Computed values

Formula & Symmetry & Case & Theory & Remark & Result \\
\hline
amorphous indium gallium zinc oxide with an atomic ratio of In:Ga:Zn = 1:4:1 & - & O atom (bonded to 1 In, 1 Ga and 1 Zn; 3.44 Å from the defect) at an O vacancy holding one H (charge -1; as H on metal; the missing O was bonded to 1 In and 2 Ga; nearest metals Ga at 1.5 Å, In at 1.6 Å, Ga at 2.3 Å, Ga at 3.3 Å and Zn at 3.6 Å) & HSE06 on r²SCAN geometries & such values missed their lab check; a learned potential made the glass; metals trap two of the electrons, and in HSE06 such forms are almost never as stable as charge +1 & quadrupole coupling C_Q of ¹⁷O 4.06 MHz \\
polar orthorhombic HfO$_2$ (space group 29) with cation-site La at 6.25% and compensating O vacancies on 1.56% of the O sublattice & - & (001) film at +3% biaxial strain, one quasi-random Hf30La2O63 cell, single domain, axis 1 the long one and 3 along the polarization as counted from fluorite & r²SCAN+rVV10 & not checked against measurements & elastic constant C44 79 GPa; elastic constant C55 32 GPa; elastic constant C66 79 GPa \\
amorphous gallium zinc oxide with an atomic Ga:Zn ratio of 1:1 & - & Zn atom (bonded to 4 O; 2.27 Å from the defect) at interstitial H (charge -1; as a hydroxyl; nearest metals Zn at 2.3 Å, Ga at 2.3 Å, Ga at 2.5 Å, Ga at 3.2 Å and Zn at 3.3 Å) & HSE06 on r²SCAN geometries & such values missed their lab check; a learned potential made the glass; it may ionize in a larger cell; metals trap two of the electrons, and in HSE06 such forms are almost never as stable as charge +1; includes a lasting rearrangement of the glass & quadrupole coupling C_Q of ⁶⁷Zn -22.7 MHz \\
disilicon dinitride oxide & Cmc2$_1$ & Ti on the Si site (Ti$_\text{Si}$), charge -2, spin 1, about C1 symmetry, nucleus: Ti with 1 O at 1.91 Å and 3 N at 2.05 to 2.08 Å, part of the defect and with the most spin & DD-PBE0 on HSE06 geometries & not checked against measurements; this charge is never the stable one; the ground state is unsure & quadrupole coupling eQVzz/h of ⁴⁷Ti -10.2 MHz \\
bare Pnma-NiSi(010) (shortest cell edge along b) & - & O atom (bonded to Mo, and to Si of the surface) of intact adsorbed MoOCl4, coverage 0.89 per nm² & PBEsol ΔSCF on r²SCAN+rVV10 geometries & not checked against measurements; the thin slab distorts; the surface is metastable, as it has a lower form; at best metastable, as a reacted form is lower & core-level O 1s binding-energy shift (relative to O bonded to Mo in gaseous MoOCl4, after adding the adsorbate-free surface's work function) -3.64 eV \\
wurtzite zinc oxide & - & Cu on the Zn site paired with H at an interstitial site (Cu$_\text{Zn}$–H$_\text{i}$), charge +1, Cs symmetry, local vibrational mode: the 3rd highest of 4, a bend or wag of H across its bond to O & r2SCAN & - & harmonic wavenumber 668 cm-1; harmonic wavenumber (¹⁸O in place of ¹⁶O at an O 0.97 Å from the defect's H) 664 cm-1 \\
formation of the neutral complex [Mn(C$_2$H$_6$O$_7$P$_2$)(H$_2$O)$_4$] from [Mn(H$_2$O)$_6$]²⁺ and C$_2$H$_6$O$_7$P$_2$²⁻ with release of 2 H$_2$O in aqueous solution & - & ligand, in any protonation state: 1-hydroxyethane-1,1-diphosphonate & r²SCAN-D4/SMD//B3LYP-D4 with no outer waters & the same calculation in ωB97M-V/SMD missed its lab check; the method's mean absolute error on like measurements is 8.8 log units & log10 of the binding constant at 25 °C 14.8 \\
bcc Mo(110) / Ta-terminated CuAl2-type Ta2Si(110) junction & - & listed from the bottom up, matched at 10:3 surface cells, strained by up to 2%, each crystal's close-packed rows turned from the last one's by 1° & r2SCAN & this method missed its lab check; an idealized interface & work of adhesion (between the lower Mo and the upper Ta2Si) 4.08 J/m² \\
isolated neutral Ga–Ta diatomic system & - & lowest electronic state found, spin-unrestricted & scalar-relativistic MP2 & unlike r2SCAN's & net number of unpaired spins (1.5 Å apart) 0.00; net number of unpaired spins (1.6 Å apart) 0.00; net number of unpaired spins (2 Å apart) 0.00; net number of unpaired spins (2.2 Å apart) 0.00 \\
gas-phase reaction Ge(nPr)Cl3 → GeHCl3 + propene & - & - & PBE0-D3(BJ) & - & magnitude of the transition state's imaginary frequency 752 cm-1; C-H distance in the transition state (breaking bond) 1.850 Å; Ge-C distance in the transition state (breaking bond) 2.040 Å; Ge-H distance in the transition state (forming bond) 1.625 Å \\
C & Fd-3m & Ni on C's site, net spin 0 μB at charge +2 and 1 μB at charge +1 & HISS & such values missed their lab check & emission width at 0 K (electron capture at charge +2) 0.24 eV \\
amorphous In-Ga oxide (In:Ga = 1:1) & - & In atom (bonded to 6 O at 2.06 to 2.30 Å), defect-free, quenched sample 3 & r²SCAN with semicore states & such values missed their lab check, which had only other elements; a learned potential made the glass & quadrupole coupling C_Q of ¹¹⁵In -283 MHz \\
amorphous indium gallium zinc oxide with an atomic ratio of In:Ga:Zn = 3:1:2 & - & O atom (bonded to 2 In and 2 Zn; to 3 In and 1 Zn without the defect; 2.64 Å from the defect) at an O vacancy holding one H (charge +1; as H on metal; the missing O was bonded to 3 In and 1 Zn; nearest metals Zn at 1.7 Å, In at 2.2 Å, In at 2.5 Å, In at 2.6 Å and In at 3.4 Å) & HSE06 on r²SCAN geometries & such values missed their lab check; a learned potential made the glass; includes a lasting rearrangement of the glass & quadrupole coupling C_Q of ¹⁷O 3.30 MHz \\
diamond cubic silicon & Fd$\bar{3}$m & Y at an interstitial site (Y$_\text{i}$), charge +2, spin 1/2, about C3v symmetry, nucleus: Y with 10 Si at 2.55 to 2.87 Å, part of the defect and with the most spin & DD-PBE0 on HSE06 geometries & - & net spin on the atom (in its Voronoi cell) 0.167 electrons \\
Ru_i in a-SiBCN:H (8% H) & - & charge 0, mean over cells & r2SCAN & the glass is a bond-switching model; a saddle is unconfirmed; an electronic state is unsure & Bader charge of Ru (at the transition state of migration) 0.27 e; net spin moment (at the transition state of migration) 0.7 μB; distance from Ru to its nearest atom (at the transition state of migration) 2.06 Å; strain energy of the glass (at the transition state of migration) 0.81 eV \\
gas-phase reaction AsMe2I → AsMe2 + I & - & - & ωB97M-V//PBE0-D3(BJ) & - & bond dissociation enthalpy at 298 K 208.9 kJ/mol; Gibbs energy of reaction at 298 K and 1 bar 170 kJ/mol; Gibbs energy of reaction at 500 K and 1 bar 144 kJ/mol; Gibbs energy of reaction at 700 K and 1 bar 119 kJ/mol \\
the gas-phase reaction SnCl(OH)3 → Sn(OH)3 + Cl & - & - & a collision-limit estimate on CCSD(T)//PBE0-D3(BJ) & not checked against measurements & log10 of an upper bound on the high-pressure rate constant in s⁻¹ (200 °C) -23.7; log10 of an upper bound on the high-pressure rate constant in s⁻¹ (300 °C) -16.7; log10 of an upper bound on the high-pressure rate constant in s⁻¹ (400 °C) -11.8 \\
gaseous IrCl3(OH) & - & name: trichloro(hydroxo)iridium & ωB97M-V//ωB97X-D3(BJ) & - & electronic energy of the doublet relative to the quartet 0.15 eV \\
cyclo[CH$_2$CH$_2$CH$_2$CHCH]* → cyclo[CH$_2$CH$_2$CHCHCH]* + H* on Al/Ir-terminated IrAl(110) & - & - & rev-vdW-DF2 & this method missed its lab check & activation barrier from the adsorbed reactant 0.81 eV; energy of the transition state relative to the gas-phase reactant -0.59 eV \\
dysprosium-doped wurtzite GaN (8.33% of cation sites) & - & stress-free, one quasi-random Ga44Dy4N48 cell, single domain & HSE06 & not checked against measurements & elastic constant C11 325 GPa; elastic constant C12 132 GPa; elastic constant C13 107 GPa; elastic constant C33 334 GPa; elastic constant C44 90 GPa \\
the reaction HCOOH* + Cl* → HCOO* + HCl* on Ni(111) & - & - & RPBE//rev-vdW-DF2 & only an estimate, as no saddle converged & activation barrier from the separately adsorbed reactants 1.17 eV \\
Co(iPr-amd)2 adsorbed on Co/Si-terminated CoSi(100) & - & iPr-amd: N,N'-diisopropylacetamidinate & rev-vdW-DF2 & close to its periodic image, so may depend on the cell's size & shortest bond from adsorbate Co to surface Si 2.24 Å; shortest bond from adsorbate Co to surface Co 2.49 Å; shortest bond from adsorbate N to surface Si 1.88 Å; shortest bond from adsorbate N to surface Co 1.99 Å; longest C-C bond length within the adsorbate 1.54 Å; longest C-N bond length within the adsorbate 1.51 Å \\
the reaction Co(CO)3(NO)(g) + 2 SiH3N(CH3)2(g) → CoSi2(s) + CH3NCH2(g) + HCN(g) + 4 CO(g) + 6 H2(g) + 1/2 N2(g) & - & - & ωB97M-V with measured sublimation enthalpies and rev-vdW-DF2's formation energy of the solid & this method missed its lab check & reaction enthalpy at 298 K 0.27 eV \\
Hf single atom on suspended monolayer h-BN containing a four-atom vacancy cluster (N + 3 nearest neighbours) & - & where it lands & r²SCAN+rVV10 & this method missed its lab check & distance from the sheet's mid-plane 0.01 Å \\
α-cristobalite SiO2(101) with 4.9 single silanols per nm² & - & reaction O-H* + SiMe3(OEt) → O-SiMe2(OEt)* + CH4 (first ligand exchange), 1.63 nm² cell & rev-vdW-DF2//r²SCAN+rVV10 & not checked against measurements & adsorption energy before reaction (negative if bound) -0.82 eV; reaction energy (from the separated reactants to the separated products) -1.85 eV; reaction energy (from the separated reactants to the adsorbed products, before desorption) -2.00 eV; desorption energy of the gaseous product 0.15 eV \\
third transition state in the aqueous oxidation of the Ge-Si bond of Ge(GeH3)(SiH3)(OH)-SiH3 (a cluster model of SiGe) by peracetic acid & - & 3 further explicit waters, etchant at 1 mol/L, multistep oxidation; at this point: Ge-O forms, Ge-Si breaks and O-O breaks & B3LYP-D4/C-PCM & - & Ge-Si distance (bond to the leaving group) 2.482 Å; magnitude of the imaginary frequency 426 cm-1; Ge-O distance (forming bond) 2.710 Å; angle between the forming bond and the bond to the leaving group 40 degrees \\
F$_2$ on the hydroxylated ($\bar{1}$11) facet of monoclinic-phase HfO$_2$ bearing both terminal (2.3 nm⁻²) and bridging (2.3 nm⁻²) OH & - & coverage 0.76 per nm², intact & RPBE-D3//r²SCAN+rVV10 & not checked against measurements; at best metastable, as a reacted form is lower in r2SCAN+rVV10 & adsorption energy (negative if bound) -0.15 eV \\
4H-silicon carbide & - & As on the Si site paired with a Si vacancy (As$_\text{Si}$–V$_\text{Si}$), 4H polytype, charge -1, spin 1, on the quasi-cubic site of Si and the quasi-cubic site of Si, about C1 symmetry & r²SCAN on HSE06 geometries & such values missed their lab check; not corrected for spin contamination & zero-field splitting D (spin-spin part only) -2477 MHz; size of the zero-field splitting E (spin-spin part only) 633 MHz \\
protolytic elimination of HCl from Al(CH$_3$)$_2$Cl + N$_2$H$_4$ to form Al(NH$_2$NH)(CH$_3$)$_2$ in the gas phase & - & - & collision-limit rate theory on ωB97M-V//ωB97X-D3(BJ) & this method missed its lab check on rates; no saddle was found, and the real rate may be far lower; the pair may be trapped as a complex; a second search found a slower path, over a saddle & log10 of an upper bound on the reaction probability per collision (100 °C, high-pressure limit) -11.3; log10 of an upper bound on the reaction probability per collision (200 °C, high-pressure limit) -9.1; log10 of an upper bound on the reaction probability per collision (300 °C, high-pressure limit) -7.6; log10 of an upper bound on the reaction probability per collision (400 °C, high-pressure limit) -6.6 \\
NaNbO$_3$ ilmenite & - & stress-free, space group R-3 & HSE06 on r²SCAN+rVV10 geometries & not checked against measurements; the ilmenite-type cell's phonons weren't tested & calculated band gap 5.68 eV \\
gas-phase dissociative ionization e⁻ + AlH2Et → AlH2⁺ + C2H5 + 2 e⁻ & - & - & CCSD(T)//ωB97X-D3(BJ) & not checked against measurements & thermochemical threshold energy at 0 K 10.35 eV \\
Al on In's site with added H near the interface of amorphous Al2O3 on bixbyite In2O3(001) & - & 6.6 Å into the bixbyite In2O3 from interface 1 & HISS & one site in one model; its depth differs with its charge; not checked against measurements & binding energy (positive if bound) relative to a free H atom (charge +2 before and after) 3.43 eV; binding energy (positive if bound) relative to a free H atom (Fermi level at the VBM of bixbyite In2O3) 5.40 eV \\